DFT results

Compound & Theory & Remark & Desorption rate constant at 200 °C, log10(k/s⁻¹) & Desorption rate constant at 300 °C, log10(k/s⁻¹) & Desorption rate constant at 400 °C, log10(k/s⁻¹) \\
\hline
HI adsorbate on Mo(110) & detailed balance with unit sticking on r2SCAN+rVV10//rev-vdW-DF2 & the same calculation in rev-vdW-DF2 missed its lab check on binding energies; some starts fell apart, so it may be short-lived & 4.8 & 6.6 & 7.8 \\